First-principles data

When Cu adatom at a close-packed V(110) step is calculated with r²SCAN+rVV10 (remark: this method missed its lab check on barriers), the ledge diffusion barrier, hopping at the foot of the step is 0.242 eV.